Simulation summary

r2SCAN ΔSCF on r2SCAN+rVV10 geometries gives a surface Hf atom (bonded to 4 O and 3 Cl, and to O of the adsorbate; 1.9 Å below the adsorbate-free surface's top heavy atom) beside intact adsorbed HCOOH on chlorinated monoclinic HfO₂ (1̄11), terminal Cl density 2.3 nm⁻², bridging Cl density 6.9 nm⁻² (at a coverage of 0.76/nm²) (remark: its lab check passed, but had no case like this; its calibration, in a metal, may not carry over; less sure for a transition metal in a compound) an EB(Hf 4f7/2) (adsorbate-free surface E_vac = 0, calibrated to one experimental line) of 23.53 eV.
r2SCAN+rVV10 predicts that the band of the Si-O stretch of OH bonded to Si (2 modes per cell) at the reacting site after the step Hf-O-H* + SiH(NMe2)3 → Hf-O-SiH(NMe2)2* + HNMe2 (earlier: HfCl4 binds at O-H and loses Cl as HCl, then H2O replaces the grafted group's Cl with OH, releasing HCl (three times)) on SiO₂(101) (α-cristobalite, 4.9 single silanols/nm²) (A_cell = 1.6 nm²) (remark: such values missed their lab check in r2SCAN+rVV10; the product may have lower forms) has a minimum harmonic wavenumber among the band's modes of 961 1/cm, a highest harmonic frequency in the band of 974 1/cm, a harmonic vibrational wavenumber for light polarised along the surface normal of 963 1/cm and an ω_harm (E ∥ surface) of 971 1/cm.
r2SCAN+rVV10 gives wurtzite GaN with 8.33% Fe on the cation sublattice (zero stress, single Ga₄₄Fe₄N₄₈ SQS, homogeneous polarization switching via the nonpolar h-BN-like phase) (remark: an electronic state is unsure) a VTS per cation of 22.20 Å^3, a c/a ratio at the transition state of 1.412 and a calculated VBM–CBM gap (at the transition state) of 1.20 eV.
PBEsol gives the band of the antisymmetric N-C stretch of CH3 bonded to N (3 modes per cell) at the reacting site after the step Si-H* + Hf(NMe2)4 → Si-Hf(NMe2)3* + HNMe2 on H-passivated Si₀.₅Ge₀.₅(100)-2×1 surface with one H atom per dimer atom (A_cell = 1.2 nm²) (remark: one random arrangement of the alloy; the product may have lower forms) an intensity-weighted centroid of the harmonic frequencies of 1181 1/cm.
HSE06 gives a pair made of Cu at an interstitial site and Ca at the Al position in alpha-Al₂O₃ (ground-state configuration in each charge state) (remark: not checked against measurements) a (+2/+1) thermodynamic transition level above the valence band edge of 1.18 eV, a pressure coefficient of the (+2/+1) transition level relative to the valence band maximum of -10 meV/GPa and a pressure coefficient of the energy separation from the (+2/+1) level up to the CBM of 61 meV/GPa.
r2SCAN+rVV10 predicts that a free-standing ZrO₂ slab (parent phase: polar orthorhombic Pca21, orientation: (101), cation layers: 8) (c as the polar axis, biaxial strain of -1.5%, no adsorbates) (remark: not checked against measurements) has an in-plane stress along the 4.99 Å cell edge in the bulk crystal at the same strain (tensile positive) of -6.26 GPa, a bulk in-plane stress normal to the 4.99 Å cell axis at the film's strain (negative if compressive) of -5.62 GPa and a magnitude of the in-plane shear stress along the 4.99 Å cell edge in the bulk crystal at the same strain of 0.06 GPa.
HSE06 predicts that vanadium (V, which isn't a vacancy) on Si's site in beta-Si3N4 [P63/m] (charge 0, spin 1/2, about Cs symmetry, nucleus: V with 4 N at 1.84 to 1.87 Å, part of the defect and with the most spin) (remark: not checked against measurements) has an eQV_zz/h (⁵¹V) of 6.15 MHz and an asymmetry parameter η of 0.47.
HSE06 predicts that a pair made of a vacancy on the As sublattice and Zn at the Ga position in GaAs (charge -1, spin 1/2, about Cs symmetry, nucleus: As with 4 Ga at 2.45 to 2.49 Å, 2.49 Å from the atom with the most spin) (remark: this charge is never the stable one; the isotropic part lacks core polarization; in a test radical the isotropic part was over 25% off the all-electron value) has a ⁷⁵As principal hyperfine coupling constant of smallest magnitude of 105 MHz, a ⁷⁵As principal hyperfine coupling constant of intermediate magnitude of 109 MHz and a ⁷⁵As hyperfine principal component Azz (largest in magnitude) of 154 MHz.
HSE06 on r2SCAN geometries gives a metal with a share of the trapped electrons at interstitial H (charge -1; with two electrons trapped on metals) in amorphous In-Ga-Zn-O (In:Ga:Zn = 1:3:6) (remark: such values missed their lab check, which had only other elements; a learned potential made the glass; some sites may ionize in a larger cell; most sites include a lasting rearrangement of the glass; most sites are probably less stable than at charge +1) a mean abs(C_Q) of ¹¹⁵In over 17 sites where the atom is In of 318 MHz, a ¹¹⁵In C_Q magnitude (min. of 17 In sites) of 84 MHz, a highest absolute value of C_Q(¹¹⁵In) across 17 sites occupied by indium of 460 MHz, a 1σ dispersion in the magnitude of C_Q (e²qQ/h) for ¹¹⁵In over 17 indium sites of 100 MHz, an average magnitude of C_Q = e²qQ/h for ¹¹⁵In over the 6 sites with In–O coordination number 3 of 373 MHz and an average magnitude of C_Q = e²qQ/h for ¹¹⁵In over the 10 sites with In–O coordination number 4 of 308 MHz.
G0W0 from r2SCAN + r2SCAN relaxation energies predicts that Pd at an interstitial site in cubic La₂O₃ [#206] (remark: a lower state may be missing; the guest may have taken a host atom's site; less sure for a partly filled d or f shell; r2SCAN misplaces the host's 4f levels; the host's gap may be too narrow; not converged with the cell's size; not checked against measurements) has a (0/-2) thermodynamic transition level above the valence band edge of 4.41 eV.
optB88-vdW//rev-vdW-DF2 predicts that Cu(P(CH₃)₃)* → Cu* + P(CH₃)₃* at the Al/Cu-terminated η2-CuAl(001) surface, with axes labelled so that b < c < a (remark: the same calculation in rev-vdW-DF2 missed its lab check) has an Ea from the adsorbed reactant of 0.77 eV.
r2SCAN predicts that grain-boundary diffusion of C along the (101̄3)[12̄10] symmetric tilt boundary of hcp Ru (remark: this method missed its lab check) has a carbon interstitial migration energy in the [12̄10] direction of 1.60 eV and a carbon interstitial migration energy in the [303̄2̄] direction of 2.55 eV.
r2SCAN on r2SCAN+rVV10 geometries predicts that a surface Ti atom (bonded to 5 O, and to O of the adsorbate; 2.5 Å below the adsorbate-free surface's top heavy atom) beside intact adsorbed EtOH on chlorinated rutile TiO2(110), with 2.6 terminal Cl and 2.6 bridging Cl per nm² (at a coverage of 0.87/nm²) (remark: less sure, as electrons probably drifted into a level that the hole pulls down) has a Bader charge on core-ionised Ti, counting the hole's positive charge of 2.12 e.
ωB97X-D3(BJ) predicts that the gas-phase ligand exchange Hf(N(CH3)2)4 + AlI3 → Hf(N(CH3)2)3I + Al(N(CH3)2)I2 has a ΔrS(298 K, 1 bar) of -8.6 J/(mol K) and a zero-point energy correction to the reaction enthalpy of 7.0 kJ/mol.
r2SCAN ΔSCF on r2SCAN+rVV10 geometries gives a surface Al atom (bonded to 3 N, and to Cl of the adsorbate; level with the adsorbate-free surface's top heavy atom; Al-N 1.88 to 1.94 Å, Al-adsorbate Cl 2.33 Å; one of 2 alike) beside the adsorbed product of the step TiCl4 → TiCl3* + Cl* on clean AlN(101̄0) slab (at a coverage of 1.08/nm²) (remark: its lab check passed, but had no case like this; the product may have lower forms) a ΔBE(Al 2p3/2) vs. the substrate peak of 1.31 eV, an Al 2p3/2 core-level shift excluding final-state screening, relative to the same line of the substrate of 1.22 eV and a core-hole screening contribution to the Al 2p3/2 BE shift relative to the substrate signal of 0.09 eV.
HSE06 on r2SCAN geometries predicts that an O atom (bonded to 2 In and 1 Ga at 1.84 to 2.21 Å) in amorphous In-Ga-Zn oxide (In:Ga:Zn = 1:4:1) (defect-free, quenched sample 6) (remark: such values missed their lab check; a learned potential made the glass) has a ¹⁷O quadrupole coupling constant (C_Q) of 5.00 MHz.
r2SCAN+rVV10 gives one F atom on free-standing graphene with a divacancy whose 4 rim atoms are replaced by N (remark: not checked against measurements; roughly relaxed, and needn't be a minimum or a saddle) a ΔE vs free atom at the neck of the widest channel of 1.12 eV.
optB88-vdW//rev-vdW-DF2 predicts that the reaction Al(C2H5)(EtCp)* → Al(EtCp)* + C2H5* on Al-terminated Ni2Al3(10-11) (remark: this method puts whole depositions too far uphill; an adsorbate's ring lies on the surface, and has nearly left its metal) has a ΔrE for separately adsorbed species of -0.19 eV.
PBEsol on HSE06 geometries gives C on Si's site next to interstitial H in 3C-SiC [F-43m] (3C polytype, charge 0, spin 1/2, about C3v symmetry, nucleus: Si with 4 C at 1.87 to 1.95 Å, 3.06 Å from the atom with the most spin, mean of 6 alike) (remark: the isotropic part lacks core polarization) an isotropic hyperfine interaction with the ²⁹Si nucleus of -7.11 MHz and an anisotropic part b of the silicon-29 hyperfine interaction (where A∥ = a + 2b) of -1.61 MHz.
RPBE on r2SCAN geometries gives an extra Re atom in amorphous TiSi (relaxed from the largest voids, mean over sites) (remark: the same calculation in r2SCAN missed its lab check; a learned potential made the glass; single hops understate the barrier to diffusion) a lowest single-hop migration barrier of 1.34 eV and a solution energy at the transition state of the lowest-barrier hop (bulk Re reference) of 1.41 eV.
binary-encounter-Bethe (BEB) theory on G0W0 levels//ωB97X-D3(BJ) predicts that gaseous Fe(CO)(NO) (name: carbonyl(nitrosyl)iron) (remark: not checked against measurements; spin-contaminated) has a maximum total ionisation cross section by electron impact of 10.7 Å² and an electron energy at the ionization cross section maximum of 98 eV.
PBEsol ΔSCF on r2SCAN+rVV10 geometries predicts that a C atom (in C4H10N; bonded to 2 H, N and C; one of 2 alike) of reacted SiH2(NEt2)2 (split into C4H12NSi (on Si) and C4H10N (on Si)) on bare Si(100), with buckled dimers (p(2×2)) (coverage 0.42 per nm²) (remark: not checked against measurements; other products may be lower) has a C 1s binding energy shift relative to the C bonded to 2 H, N and C in SiH2(NEt2)2 vapor of -0.73 eV.
HSE06-D3(BJ)//r2SCAN+rVV10 gives the etch step *Y + *OH + HBr(g) → *Y-Br + H2O(g) (HBr turning OH into H2O; once the site has reacted with 1 HBr) on bare bixbyite Y2O3(111) (1.94 nm² cell) a calculated band gap of the thin slab before the reaction step, including surface states of 4.38 eV, a highest occupied level of the slab relative to the vacuum level before reaction of -6.49 eV, an E_LUMO (slab, before reaction, vs. vacuum) of -2.11 eV, a calculated thin-slab energy gap at the reaction saddle point, taking surface states into account of 4.39 eV, a calculated post-step slab gap (thin slab, incl. surface states, free of gaseous products) of 4.38 eV and a highest occupied energy level of the slab relative to vacuum after the reaction step and removal of any gaseous product of -6.77 eV.
RPBE on rescaled r2SCAN geometries gives Br at an interstitial site in Pd [#225] (energetically preferred site, Br with 6 neighboring Pd, referenced to Br₂ gas) (remark: not checked against measurements; run without spin, though r2SCAN would give the crystal moments; the small cell strains the interstitial, raising its energy) a solution energy without ZPE correction of 4.02 eV and a ΔE_sol (with r2SCAN ZPE correction) of 4.06 eV.